Relaxed structures from a DFT study of Al on Si's site at the Si core of the Lomer edge dislocation in SiC (F-43m)

They can include metastable forms and reference structures, such as a clean host or a free molecule. Learned potentials proposed many of the starting structures, and made any amorphous part.

The defect in the dipole's cell (AlC280Si279, charge -1), relaxed in r2SCAN:
560
Lattice="15.3561 -15.482 -1.5404 15.3562 15.482 1.5401 0 0 12.3218" pbc="T T T"
Si 15.314 -13.822 0
C 13.916 -12.654 0
C 16.967 -12.726 0
Si 15.747 -9.397 0
Si 18.825 -9.441 0.001
Si 12.737 -9.319 0
Si 9.729 -9.205 0
C 20.432 -8.353 0
C 14.277 -8.265 0
C 17.312 -8.302 0.001
C 8.188 -8.194 -0.001
C 11.272 -8.208 -0.001
Si 6.65 -5.156 0.001
Si 9.727 -5.162 0.002
Si 12.736 -5.073 0.001
Si 15.731 -4.988 0
Si 18.821 -4.949 0
Si 21.967 -4.881 0
Si 25.122 -4.881 0
C 8.196 -4.184 0.005
C 5.167 -4.07 0.008
C 11.203 -4.063 0.003
C 14.167 -3.907 0
C 17.216 -3.861 0
C 20.34 -3.791 0
C 26.748 -3.792 0
C 23.544 -3.693 0
Si 7.03 -1.05 0.002
Si 9.332 -1.041 -0.005
Si 4.178 -0.681 -0.003
Si 12.195 -0.679 -0.002
Si 1.127 -0.584 -0.001
Si 15.249 -0.584 -0.001
Si 18.355 -0.516 0
Si 28.734 -0.516 0
Si 21.551 -0.364 0
Si 25.538 -0.365 0
C 15.067 -14.907 1.54
Si 14.074 -11.565 1.54
Si 17.123 -11.633 1.54
C 18.758 -10.559 1.54
C 15.664 -10.49 1.54
C 12.678 -10.376 1.54
Si 8.188 -7.181 1.54
Si 11.274 -7.188 1.541
Si 14.287 -7.196 1.541
Si 17.323 -7.191 1.54
Si 20.435 -7.205 1.54
Si 23.544 -7.21 1.54
C 6.641 -6.178 1.541
C 9.738 -6.181 1.542
C 12.78 -6.12 1.541
C 15.788 -6.081 1.54
C 18.867 -6.074 1.54
C 21.989 -6.036 1.54
Si 8.187 -3.174 1.54
Si 5.253 -3.019 1.54
Si 11.122 -3.017 1.54
Si 14.038 -2.821 1.54
Si 17.095 -2.759 1.54
Si 20.256 -2.667 1.54
Si 26.833 -2.667 1.54
Si 23.545 -2.538 1.54
C 9.604 -2.048 1.541
C 3.928 -1.76 1.541
C 12.446 -1.759 1.54
C 15.465 -1.671 1.54
C 18.56 -1.612 1.54
C 28.528 -1.613 1.54
C 21.772 -1.48 1.54
C 25.317 -1.481 1.54
Si 6.227 1.43 1.536
Si 10.14 1.431 1.538
Si 3.047 1.595 1.539
Si 13.327 1.595 1.539
Si 16.417 1.661 1.54
Si 19.439 1.758 1.54
Si 27.649 1.758 1.54
Si 22.255 2.086 1.54
Si 24.833 2.085 1.54
C 8.189 2.409 1.54
C 4.776 2.657 1.541
C 11.597 2.654 1.54
C 14.763 2.755 1.54
C 17.816 2.828 1.54
C 20.701 3.048 1.54
C 26.386 3.047 1.54
C 23.544 3.322 1.54
Si 6.622 5.942 1.54
Si 9.754 5.942 1.54
Si 12.904 6.038 1.54
Si 15.984 6.084 1.54
Si 18.994 6.164 1.54
Si 22.003 6.277 1.54
C 8.188 7.11 1.54
C 11.3 7.128 1.54
C 14.418 7.176 1.54
C 17.454 7.216 1.54
C 20.461 7.275 1.54
Si 18.994 10.407 1.544
Si 12.912 10.533 1.54
Si 16.001 10.493 1.54
C 14.515 11.621 1.541
C 17.564 11.574 1.54
C 6.771 -2.048 1.552
Si 15.314 -13.822 3.081
C 13.916 -12.653 3.08
C 16.967 -12.726 3.08
Si 15.748 -9.398 3.08
Si 18.825 -9.441 3.079
Si 12.739 -9.321 3.08
Si 9.729 -9.206 3.081
C 20.432 -8.353 3.08
C 14.278 -8.266 3.08
C 17.312 -8.302 3.079
C 8.188 -8.196 3.081
C 11.273 -8.211 3.08
Si 6.65 -5.161 3.081
Si 9.726 -5.163 3.081
Si 12.734 -5.072 3.081
Si 15.73 -4.988 3.081
Si 18.82 -4.949 3.081
Si 21.966 -4.881 3.081
Si 25.122 -4.881 3.081
C 8.189 -4.18 3.081
C 5.176 -4.063 3.081
C 11.198 -4.06 3.08
C 14.165 -3.906 3.081
C 17.215 -3.86 3.081
C 20.34 -3.791 3.081
C 26.748 -3.792 3.081
C 23.544 -3.693 3.081
Si 7.037 -1.041 3.081
Si 9.336 -1.041 3.081
Si 4.178 -0.68 3.081
Si 12.195 -0.679 3.08
Si 1.127 -0.584 3.081
Si 15.248 -0.584 3.081
Si 18.354 -0.516 3.081
Si 28.734 -0.516 3.08
Si 21.55 -0.364 3.081
Si 25.538 -0.365 3.08
C 5.894 0.377 3.08
C 10.479 0.376 3.081
C 2.797 0.513 3.081
C 13.577 0.513 3.08
C 16.665 0.575 3.081
C 19.761 0.672 3.081
C 27.327 0.672 3.08
C 22.725 1.068 3.08
C 24.363 1.068 3.08
Si 8.187 3.572 3.081
Si 4.905 3.759 3.081
Si 11.468 3.758 3.081
Si 14.608 3.848 3.08
Si 17.658 3.917 3.08
Si 20.609 4.101 3.08
Si 26.479 4.1 3.08
Si 23.544 4.289 3.08
C 6.596 4.782 3.081
C 9.78 4.782 3.081
C 12.972 4.92 3.081
C 16.067 4.99 3.08
C 19.054 5.107 3.08
C 22.014 5.269 3.08
C 25.075 5.269 3.08
Si 11.297 8.276 3.081
Si 14.407 8.288 3.081
Si 17.443 8.283 3.082
Si 20.459 8.297 3.081
C 9.743 9.446 3.081
C 12.864 9.406 3.081
C 15.942 9.398 3.081
C 18.949 9.358 3.083
Si 14.637 12.723 3.08
Si 17.693 12.659 3.08
C 16.266 13.81 3.081
C 15.065 -14.908 4.621
Si 14.073 -11.565 4.621
Si 17.122 -11.632 4.621
C 18.754 -10.554 4.617
C 15.663 -10.489 4.62
C 12.678 -10.375 4.621
Si 8.188 -7.181 4.621
Si 11.274 -7.188 4.62
Si 14.287 -7.197 4.62
Si 17.324 -7.192 4.62
Si 20.435 -7.205 4.621
Si 23.544 -7.211 4.621
C 6.641 -6.178 4.62
C 9.739 -6.181 4.619
C 12.78 -6.121 4.62
C 15.788 -6.082 4.62
C 18.867 -6.075 4.621
C 21.989 -6.036 4.621
Si 8.187 -3.174 4.621
Si 5.253 -3.019 4.621
Si 11.122 -3.017 4.622
Si 14.038 -2.821 4.621
Si 17.095 -2.759 4.621
Si 20.256 -2.667 4.621
Si 26.833 -2.667 4.621
Si 23.545 -2.538 4.621
C 6.771 -2.048 4.609
C 9.604 -2.048 4.62
C 3.928 -1.76 4.621
C 12.446 -1.759 4.621
C 15.465 -1.671 4.621
C 18.56 -1.612 4.621
C 28.528 -1.613 4.621
C 21.772 -1.48 4.621
C 25.317 -1.481 4.621
Si 6.227 1.43 4.625
Si 10.14 1.431 4.623
Si 3.047 1.595 4.622
Si 13.327 1.595 4.622
Si 16.417 1.661 4.621
Si 19.439 1.758 4.621
Si 27.649 1.758 4.621
Si 22.255 2.086 4.621
Si 24.833 2.086 4.621
C 8.189 2.409 4.622
C 4.776 2.657 4.62
C 11.597 2.654 4.621
C 14.763 2.755 4.621
C 17.816 2.828 4.621
C 20.701 3.048 4.621
C 26.386 3.047 4.621
C 23.544 3.322 4.621
Si 6.622 5.942 4.621
Si 9.754 5.942 4.621
Si 12.904 6.037 4.621
Si 15.983 6.082 4.621
Si 18.994 6.163 4.621
Si 22.003 6.276 4.621
C 8.188 7.11 4.621
C 11.3 7.128 4.621
C 14.417 7.176 4.621
C 17.452 7.213 4.621
C 20.46 7.273 4.621
Si 18.996 10.408 4.621
Si 12.912 10.533 4.621
Si 16.001 10.492 4.621
C 14.516 11.621 4.621
C 17.566 11.574 4.621
Si 15.312 -13.822 6.162
C 13.913 -12.653 6.161
C 16.962 -12.725 6.16
Si 15.746 -9.397 6.161
Si 18.825 -9.442 6.16
Si 12.737 -9.319 6.161
Si 9.729 -9.205 6.162
C 20.431 -8.353 6.161
C 14.277 -8.265 6.161
C 17.312 -8.303 6.161
C 8.188 -8.194 6.162
C 11.271 -8.208 6.162
Si 6.65 -5.156 6.16
Si 9.727 -5.162 6.159
Si 12.736 -5.073 6.16
Si 15.731 -4.988 6.161
Si 18.82 -4.949 6.161
Si 21.966 -4.881 6.161
Si 25.122 -4.881 6.161
C 8.196 -4.184 6.156
C 5.167 -4.07 6.154
C 11.203 -4.063 6.159
C 14.167 -3.907 6.161
C 17.216 -3.861 6.161
C 20.34 -3.791 6.161
C 26.748 -3.792 6.161
C 23.544 -3.693 6.161
Si 7.03 -1.05 6.159
Si 9.331 -1.041 6.166
Si 4.178 -0.681 6.165
Si 12.195 -0.679 6.163
Si 1.127 -0.584 6.162
Si 15.249 -0.584 6.162
Si 18.355 -0.516 6.161
Si 28.734 -0.516 6.161
Si 21.551 -0.364 6.161
Si 25.538 -0.365 6.161
C 5.889 0.375 6.159
C 10.48 0.375 6.162
C 2.796 0.513 6.161
C 13.578 0.512 6.161
C 16.666 0.575 6.161
C 19.762 0.672 6.161
C 27.326 0.672 6.161
C 22.725 1.068 6.161
C 24.362 1.068 6.161
Si 8.188 3.569 6.166
Si 4.901 3.765 6.158
Si 11.47 3.758 6.162
Si 14.609 3.848 6.162
Si 17.658 3.917 6.161
Si 20.609 4.101 6.161
Si 26.478 4.1 6.161
Si 23.544 4.289 6.161
C 6.595 4.783 6.16
C 9.781 4.782 6.161
C 12.973 4.921 6.161
C 16.067 4.99 6.161
C 19.054 5.107 6.161
C 22.014 5.269 6.161
C 25.074 5.269 6.161
Si 11.297 8.276 6.161
Si 14.407 8.288 6.161
Si 17.443 8.283 6.16
Si 20.459 8.297 6.161
C 9.743 9.445 6.161
C 12.864 9.406 6.161
C 15.942 9.398 6.161
C 18.949 9.358 6.159
Si 14.637 12.723 6.161
Si 17.693 12.659 6.162
C 16.266 13.81 6.161
C 6.762 -2.08 7.636
C 15.059 -14.908 7.701
Si 14.072 -11.565 7.701
Si 17.12 -11.633 7.701
C 18.754 -10.557 7.701
C 15.662 -10.489 7.701
C 12.677 -10.375 7.701
Si 8.187 -7.177 7.702
Si 11.271 -7.184 7.702
Si 14.287 -7.196 7.701
Si 17.324 -7.192 7.701
Si 20.434 -7.206 7.701
Si 23.544 -7.211 7.701
C 6.641 -6.173 7.702
C 9.736 -6.175 7.702
C 12.78 -6.119 7.701
C 15.788 -6.082 7.701
C 18.867 -6.075 7.701
C 21.989 -6.036 7.701
Si 8.18 -3.16 7.696
Si 5.255 -3.014 7.693
Si 11.125 -3.016 7.699
Si 14.04 -2.821 7.701
Si 17.097 -2.759 7.701
Si 20.257 -2.667 7.701
Si 26.833 -2.667 7.701
Si 23.545 -2.538 7.701
C 9.615 -2.053 7.695
C 3.924 -1.758 7.702
C 12.452 -1.76 7.702
C 15.469 -1.672 7.701
C 18.561 -1.612 7.701
C 28.527 -1.613 7.701
C 21.772 -1.48 7.701
C 25.316 -1.481 7.701
Si 6.199 1.427 7.714
Si 10.15 1.429 7.709
Si 3.042 1.596 7.704
Si 13.332 1.594 7.703
Si 16.42 1.66 7.702
Si 19.44 1.758 7.701
Si 27.648 1.758 7.701
Si 22.255 2.086 7.701
Si 24.832 2.086 7.701
C 8.192 2.411 7.705
C 4.763 2.672 7.69
C 11.604 2.656 7.7
C 14.767 2.755 7.701
C 17.817 2.829 7.701
C 20.702 3.048 7.701
C 26.386 3.048 7.701
C 23.544 3.322 7.701
Si 6.621 5.941 7.702
Si 9.755 5.942 7.702
Si 12.905 6.038 7.701
Si 15.985 6.084 7.702
Si 18.995 6.164 7.702
Si 22.003 6.277 7.702
C 8.188 7.109 7.701
C 11.301 7.129 7.701
C 14.418 7.176 7.701
C 17.454 7.216 7.702
C 20.461 7.275 7.702
Si 18.994 10.407 7.698
Si 12.912 10.533 7.701
Si 16.001 10.493 7.701
C 14.515 11.621 7.701
C 17.564 11.574 7.701
Si 15.312 -13.822 9.241
C 13.913 -12.653 9.242
C 16.962 -12.724 9.242
Si 15.746 -9.397 9.242
Si 18.825 -9.442 9.242
Si 12.737 -9.319 9.241
Si 9.728 -9.205 9.241
C 20.431 -8.353 9.242
C 14.277 -8.265 9.242
C 17.312 -8.303 9.242
C 8.188 -8.194 9.242
C 11.271 -8.208 9.241
Si 9.722 -5.152 9.241
Si 6.65 -5.149 9.242
Si 12.734 -5.07 9.241
Si 15.731 -4.988 9.241
Si 18.821 -4.949 9.241
Si 21.967 -4.881 9.241
Si 25.122 -4.881 9.241
C 8.188 -4.168 9.241
C 5.175 -4.056 9.242
C 11.201 -4.059 9.241
C 14.167 -3.907 9.241
C 17.217 -3.861 9.241
C 20.34 -3.791 9.241
C 26.748 -3.792 9.241
C 23.544 -3.693 9.241
Al 7.019 -1.014 9.241
Si 9.354 -1.021 9.242
Si 4.186 -0.662 9.242
Si 12.204 -0.673 9.241
Si 1.123 -0.582 9.242
Si 15.255 -0.583 9.241
Si 18.357 -0.516 9.241
Si 28.732 -0.516 9.241
Si 21.551 -0.364 9.241
Si 25.538 -0.365 9.241
C 5.806 0.44 9.242
C 10.532 0.377 9.242
C 2.779 0.51 9.242
C 13.594 0.51 9.242
C 16.671 0.574 9.242
C 19.764 0.672 9.241
C 27.324 0.672 9.241
C 22.725 1.068 9.241
C 24.362 1.068 9.241
Si 8.189 3.569 9.242
Si 4.9 3.76 9.242
Si 11.471 3.758 9.242
Si 14.61 3.848 9.242
Si 17.659 3.917 9.242
Si 20.61 4.101 9.242
Si 26.478 4.101 9.242
Si 23.544 4.289 9.242
C 6.594 4.782 9.242
C 9.783 4.784 9.242
C 12.974 4.921 9.242
C 16.068 4.991 9.242
C 19.055 5.107 9.242
C 22.014 5.27 9.242
C 25.074 5.27 9.242
Si 11.298 8.276 9.242
Si 14.408 8.289 9.242
Si 17.445 8.286 9.242
Si 20.46 8.3 9.242
C 9.743 9.445 9.242
C 12.864 9.406 9.241
C 15.943 9.399 9.242
C 18.951 9.363 9.242
Si 14.637 12.724 9.242
Si 17.695 12.663 9.242
C 16.263 13.81 9.242
C 15.065 -14.908 10.782
Si 14.073 -11.565 10.781
Si 17.121 -11.632 10.782
C 18.754 -10.554 10.785
C 15.663 -10.489 10.782
C 12.677 -10.375 10.782
Si 8.187 -7.177 10.781
Si 11.271 -7.184 10.781
Si 14.287 -7.195 10.782
Si 17.324 -7.192 10.782
Si 20.435 -7.205 10.782
Si 23.544 -7.211 10.781
C 6.641 -6.173 10.781
C 9.736 -6.175 10.781
C 12.78 -6.119 10.782
C 15.788 -6.082 10.782
C 18.867 -6.075 10.782
C 21.989 -6.036 10.782
Si 8.18 -3.16 10.788
Si 5.255 -3.014 10.79
Si 11.126 -3.016 10.784
Si 14.04 -2.821 10.781
Si 17.097 -2.759 10.782
Si 20.257 -2.667 10.782
Si 26.833 -2.667 10.782
Si 23.545 -2.538 10.782
C 6.762 -2.08 10.847
C 9.615 -2.053 10.788
C 3.924 -1.758 10.781
C 12.452 -1.76 10.781
C 15.469 -1.672 10.782
C 18.561 -1.612 10.782
C 28.527 -1.613 10.782
C 21.772 -1.48 10.782
C 25.316 -1.481 10.782
Si 6.199 1.427 10.769
Si 10.15 1.429 10.774
Si 3.042 1.597 10.78
Si 13.332 1.594 10.78
Si 16.42 1.661 10.781
Si 19.44 1.758 10.782
Si 27.648 1.758 10.781
Si 22.255 2.086 10.782
Si 24.832 2.085 10.782
C 8.192 2.411 10.778
C 4.763 2.672 10.793
C 11.604 2.656 10.783
C 14.767 2.756 10.782
C 17.817 2.829 10.782
C 20.702 3.048 10.782
C 26.386 3.047 10.782
C 23.544 3.322 10.782
Si 6.621 5.941 10.781
Si 9.755 5.942 10.781
Si 12.905 6.038 10.782
Si 15.985 6.084 10.782
Si 18.995 6.164 10.782
Si 22.003 6.278 10.782
C 8.188 7.109 10.782
C 11.301 7.129 10.782
C 14.418 7.177 10.782
C 17.454 7.216 10.782
C 20.461 7.276 10.782
Si 19 10.414 10.782
Si 12.913 10.533 10.782
Si 16.002 10.494 10.782
C 14.515 11.621 10.782
C 17.565 11.575 10.782
C 5.889 0.375 12.324
C 10.48 0.375 12.321
C 2.796 0.513 12.322
C 13.578 0.512 12.322
C 16.666 0.575 12.322
C 19.762 0.672 12.322
C 27.326 0.672 12.322
C 22.725 1.068 12.322
C 24.362 1.068 12.322
Si 8.188 3.569 12.317
Si 4.901 3.766 12.325
Si 11.47 3.758 12.321
Si 14.609 3.848 12.322
Si 17.659 3.918 12.322
Si 20.61 4.101 12.322
Si 26.478 4.1 12.322
Si 23.544 4.289 12.322
C 6.595 4.783 12.323
C 9.781 4.782 12.322
C 12.973 4.921 12.322
C 16.068 4.991 12.322
C 19.054 5.107 12.322
C 22.014 5.27 12.322
C 25.074 5.27 12.322
Si 11.298 8.276 12.322
Si 14.408 8.289 12.322
Si 17.445 8.286 12.322
Si 20.46 8.3 12.321
C 9.743 9.445 12.322
C 12.864 9.406 12.322
C 15.943 9.399 12.322
C 18.951 9.363 12.322
Si 14.637 12.724 12.322
Si 17.695 12.663 12.321
C 16.263 13.81 12.322
